DFT results

When the etch step (*N)2(*NH)Si(OH) + HF(g) → (*N)2(*NH)SiF + H2O(g) (HF replacing OH) on NH₂/NH-terminated β-Si₃N₄(0001) (6.0 NH₂/nm², 6.0 NH/nm²) (1.50 nm² supercell) is calculated with r2SCAN+rVV10 (remark: not checked against measurements), the adsorption energy E_ads before reaction (negative = exothermic) is -0.73 eV, the ΣE(isolated products) − ΣE(isolated reactants) is -0.28 eV, the energy of reaction from infinitely separated reactants to surface-bound products prior to desorption is -0.82 eV and the energy required to desorb the volatile reaction product is 0.54 eV.
We ran ωB97M-V//ωB97X-D3(BJ) on the gas-phase dissociative ionization e⁻ + SiCl2(NEtMe) → SiCl(NEtMe) + Cl⁺ + 2 e⁻ (remark: not checked against measurements) and found that its E_th (thermochemical, 0 K) is 15.57 eV.
We ran r2SCAN-D4//ωB97X-D3(BJ) on the reaction IrClBr(g) → IrCl(g) + Br(g) (remark: not checked against measurements; includes a large, rough spin-orbit shift) and found that its energy required to break the bond at T = 0 K is 3.69 eV.
When gaseous Hf(NMe2)2(OiPr)⁻ (singlet, anion of: bis(dimethylamido)(isopropoxo)hafnium) is calculated with ωB97X-D3(BJ), the E_ZPE is 7.049 eV.
We ran r2SCAN + harmonic transition-state theory on dangling bond on a silicon atom with two nitrogen and one oxygen nearest neighbors, in the vicinity of the Si₂N₂O/Si(001) interface (3.4 Å into the amorphous Si2N2O from interface 2, total charge 0, reaction: Si• + H2 → Si-H + H) (remark: one path at one site in one model; the released atom ends up bonded, not free; only H's modes are counted; no tunnelling; not checked against measurements) and found that its k_f,H/k_f,D at 125 °C is 4.1 and its k_f,H/k_f,D at 400 °C is 2.7.
When the isolated neutral K–Zn diatomic system (collision: head-on, energy: CM frame, electronic state: lowest found) is calculated with scalar-relativistic LDA (remark: not checked against measurements), the minimum approach distance at an energy of 1 eV is 2.353 Å, the minimum approach distance at an energy of 3 eV is 1.990 Å, the minimum approach distance at an energy of 10 eV is 1.563 Å, the minimum approach distance at an energy of 30 eV is 1.255 Å, the minimum approach distance at an energy of 100 eV is 0.956 Å and the minimum approach distance at an energy of 300 eV is 0.715 Å.
When the reaction SiHCl3(g) → SiHCl2* + Cl* (dissociative adsorption) at two neighbouring rebonded atoms at a step's foot (bare Si and bare Si) on 2×1-reconstructed Si(001) with rebonded SB steps, otherwise H-terminated (surface cell area 4.73 nm²) is calculated with rev-vdW-DF2//r2SCAN+rVV10 (remark: r2SCAN+rVV10 missed its lab check on barriers; a barrierless path may exist; a lower path may exist), the forward reaction barrier from the adsorbed state is 0.15 eV, the ΔE‡ measured from the infinitely separated reactants is -0.26 eV, the barrier for the reverse reaction is 2.27 eV and the effective energy barrier (largest climb from any state to any later state on the path) is 0.15 eV.
We ran RPBE on r2SCAN+rVV10 geometries on one Ag atom on free-standing 1L 1H-MoS₂ with a 21.8°-misoriented 5-7 tilt boundary with S-S bonds (remark: the same calculation in r2SCAN+rVV10 missed its lab check) and found that its binding energy at the global-minimum site with respect to the free atom, positive if bound is 0.49 eV and its lowest-energy-site energy with respect to an adatom on the pristine monolayer is -0.33 eV.
When Ti2Rh (space group I4/mmm) is calculated with r2SCAN+SOC (remark: not checked against measurements), the (ρ₀λ)_a, constant mean free path is 12.9 ×10⁻¹⁶ Ω m², the product of bulk resistivity and electron mean free path for current along c, with constant mean free path is 22.2 ×10⁻¹⁶ Ω m² and the direction-averaged ρ₀λ product (constant mean free path approximation) is 15.0 ×10⁻¹⁶ Ω m².
When CPbTi₂ (space group P6₃/mmc) is calculated with r²SCAN (remark: not checked against measurements), the combined area of the spin-up and spin-down Fermi surfaces is 24.1 Å⁻², the v_F (Fermi-surface average) is 5.19 ×10⁵ m/s and the DOS at E_F is 0.523 states/(eV atom).
We ran r2SCAN+rVV10+SOC on W/2H-WSe₂ (adatom on a free-standing monolayer, ε_xx = ε_yy = +2%) (remark: the same atoms are lower as another defect; such values missed their lab check) and found that its trap level E_t − E_v (+/0) is -0.02 eV, its donor ionization energy (+/0) is 1.19 eV, its defect level ε(+1/0) with respect to the vacuum level is -5.19 eV, its acceptor ionization energy (0/-) is 1.06 eV, its trap depth E_c − E_t (0/-) is 0.10 eV and its defect level ε(0/-1) with respect to the vacuum level is -4.11 eV.
When ZrO₂:Ba (3.12 cat%) in the monoclinic P21/c phase with compensating V_O on 1.56% of sites (epitaxially strained to the (111) plane of the polar phase at +2% biaxial strain, in its own lowest-energy orientation, single Zr₃₁BaO₆₃ SQS) is calculated with r2SCAN+rVV10, the ⟨Z*⟩ of Ba is 2.91 e, the ⟨Z*⟩ of Zr is 5.30 e and the ⟨Z*⟩ of O is -2.65 e.
We ran LAK with a full core hole on r2SCAN geometries on an O atom (of a hydroxyl; neighbours Zn at 2.06 Å (which has 5 O), Ga at 2.08 Å (5 O), In at 2.12 Å (6 O); H at 0.997 Å; 1.0 Å from the defect) at interstitial H (charge +1; as a hydroxyl; nearest metals Zn at 2.5 Å, Ga at 2.5 Å, In at 2.6 Å, Ga at 2.7 Å and In at 2.8 Å) in non-crystalline In–Ga–Zn oxide with [In]:[Ga]:[Zn] = 2:1:1 (spectral broadening 1 eV, measured ZnO peak used as the energy calibration standard) (remark: not checked against measurements; a learned potential made the glass) and found that its O K-edge XAS peak cross-section (1st of 2 peaks) is 1.28 Mb and its σ_abs at O K-edge peak 2 of 2 is 1.22 Mb.
We ran ωB97X-D3(BJ) on gaseous TiF4(py) (name: tetrafluoro(pyridine)titanium) and found that its E_ZPE is 2.768 eV.
We ran PBE0-D3(BJ)//ωB97X-D3(BJ) on the gas-phase dissociation Ir(C5Me5)(CO)2 → Ir(CO)2 + C5Me5 (remark: not checked against measurements) and found that its energy required to break the bond at T = 0 K is 4.14 eV.
We ran r2SCAN on r2SCAN+rVV10 geometries on a surface Ta atom (bonded to 5 N, and to O of the adsorbate; 0.6 Å below the adsorbate-free surface's top heavy atom) beside reacted acetic acid (split into C2H3O (on Ta) and OH (on Ta)) on clean cubic TaN(100) in a distorted geometry (θ = 0.65 nm⁻²) (remark: the thin slab distorts; the surface is metastable, as it has a lower form; other products may be lower) and found that its ground-state q_Bader(Ta) is 2.01 e and its Bader charge on core-ionised Ta, counting the hole's positive charge is 1.52 e.
When 1T-CS₂Ta₂ (r2SCAN lattice parameters and atomic positions) is calculated with LAK (remark: without dispersion, so weakly bound layers or chains may lie too far apart), the G/A (ballistic) across (0001) is 0.0628 ×10¹⁵ S/m², the G/A (ballistic) across (101̄0) is 0.473 ×10¹⁵ S/m², the G/A (ballistic) across (112̄0) is 0.477 ×10¹⁵ S/m² and the G/A (ballistic) across (101̄1) is 0.452 ×10¹⁵ S/m².
We ran GGA-PBEsol on SiO2 (space group P3121) (α-quartz structure, in shear on (01-11) along [-12-1-3], other stresses relaxed) (remark: the indices depend on the axes' setting, which may be turned 180° about c from the usual one) and found that its shear force per unit deformed area at 1.4% shear strain is 0.43 GPa, its shear force per unit deformed area at 3.5% shear strain is 1.04 GPa, its shear force per unit deformed area at 7% shear strain is 2.01 GPa, its shear force per unit deformed area at 10.5% shear strain is 2.96 GPa, its shear force per unit deformed area at 14% shear strain is 3.95 GPa and its shear force per unit deformed area at 17.5% shear strain is 5.04 GPa.
When an O atom (bonded to 1 In and 2 Ga at 1.82 to 2.05 Å) in non-crystalline In–Ga–Zn oxide with [In]:[Ga]:[Zn] = 2:2:1 (quenched sample no. 3, free of defects) is calculated with r2SCAN with semicore states (remark: such values missed their lab check; a learned potential made the glass), the electric quadrupole coupling constant C_Q of the O-17 nucleus is 5.21 MHz.
We ran RPBE//r2SCAN+rVV10 on the reaction SiMe2(NMe2)2 → C6H17N2Si* + H* (by C-H scission; SiMe2(NMe2)2 = bis(dimethylamino)dimethylsilane) on clean Cu(111) surface (0.88 nm² surface unit cell) (remark: r2SCAN+rVV10 missed its lab check on barriers) and found that its transition-state energy relative to the adsorbed state is 0.20 eV and its transition-state level, with the zero of energy at the separated reactants is 1.42 eV.
When Br hopping between interstitial positions in Mo (space group Im3̄m) is calculated with r2SCAN+rVV10 on rescaled r2SCAN geometries (remark: not checked against measurements; the small cell strains the interstitial, raising its energy; the small cell strains the saddle, raising its energy), the E_m (3D diffusion, without ZPE) is 0.04 eV and the 3D diffusion barrier with r2SCAN zero-point correction is 0.03 eV.
We ran GGA-PBEsol on polar orthorhombic (space group No. 29) Hf₀.₅Zr₀.₅O₂ with Si on 6.25% of cation sites and uncompensated V_O on 1.56% of the O sublattice (mechanically free, single Hf₁₅Zr₁₅Si₂O₆₃ SQS, monodomain, long axis as 1, polarization as 3, sign of P taken from the fluorite reference) (remark: not checked against measurements) and found that its elastic constant C44 is 73 GPa, its elastic constant C55 is 31 GPa and its elastic constant C66 is 88 GPa.
When the etch step Cl2(g) → Cl (on 1 O) + Cl (on 1 Sn) (Cl2 breaking its Cl-Cl bond) on bare (110)-oriented rutile SnO₂ surface (1.29 nm² supercell) is calculated with rev-vdW-DF2//r2SCAN+rVV10 (remark: not checked against measurements; sensitive to the slab's thickness), the ΔE‡ relative to the adsorbed reactants is 0.12 eV, the transition-state energy minus the sum of the isolated reactant energies is -0.67 eV and the reverse activation barrier is 0.46 eV.
When the aqueous cleavage of the Si-O bond of Si(OSiH3)(OH)2-OSiH3 (a cluster model of SiO2) by H2PO4⁻ (3 further explicit waters, etchant at 1 mol/L, associative path) is calculated with ωB97M-V/SMD//B3LYP-D4 (remark: this method missed its lab check), the free energy of the pre-reaction complex with respect to the isolated reactants at 25 °C is 12.9 kJ/mol, the activation free energy from the separated reactants to the first transition state (Si–O bond formation) at 25 °C is 43.5 kJ/mol, the free energy of the adduct intermediate relative to the isolated reactants at 25 °C is 35.7 kJ/mol, the relative Gibbs energy of TS2 (Si-O cleavage and H transfer, 25 °C, separated reactants = 0) is 56.0 kJ/mol and the ΔG(separated reactants → product complex) at 25 °C is 11.7 kJ/mol.